formula  symmetry  functional  remark  unit-cell edge length a [Å]  b [Å]  c [Å]
CuPdP₂O₇  #5  PBEsol  not the ground state  7.779  8.198  5.027